Simulation summary

Compound	System	Method	Remark	Result
Sn at an Mo site in a-MoN	sample mean, one value per site	r2SCAN	not checked against measurements; a learned potential made the glass; only 2 sites gave a value; sites were chosen for an easy hop of the host's atom	activation energy of the vacancy hop relative to Mo's own (barrier difference less binding) -1.88 eV
C on N's site with added H near the interface of Si3N4 on the polar faces of GaN	1.4 Å into the GaN from interface 1, the Ga face, (0001), of GaN against Si3N4	HISS	one site in one model; its depth differs with its charge; not checked against measurements	binding energy (positive if bound) relative to a free H atom (charge 0 before and after) 4.51 eV; binding energy (positive if bound) relative to a free H atom (Fermi level at the VBM of GaN) 3.89 eV; binding energy (positive if bound) relative to a free H atom (Fermi level at mid-gap of GaN) 3.87 eV; binding energy (positive if bound) relative to a free H atom (Fermi level at the CBM of GaN) 1.84 eV
aluminum nitride	complex of Ga on the Al site and Y on the Al site, charge +1, spin 1/2, about C1 symmetry, nucleus: N with 3 Al at 1.88 to 1.90 Å and 1 Ga at 1.90 Å, 2.85 Å from the atom with the most spin	PBEsol on HSE06 geometries	-	isotropic ¹⁴N hyperfine coupling a 1.13 MHz; axial ¹⁴N hyperfine coupling b (A∥ = a + 2b) 3.73 MHz; quadrupole coupling eQVzz/h of ¹⁴N 1.48 MHz; net spin on the atom (in its Voronoi cell) 0.071 electrons
As dangling bond (back-bonded to two Ga) near the Al2O3/As-terminated GaAs(001) interface	0.7 Å into the GaAs from interface 1, the upper As-terminated (001) face of GaAs against Al2O3, total charge 0, reaction: among the atoms of As-H + H2O, a step that breaks As-H and O-H and forms As-As, Al-O and H-H	HSE06	one path at one site in one model; a more direct path may be much lower; not checked against measurements	energy of the transition state relative to the neutral passivated site alone and H2O in the gas 0.18 eV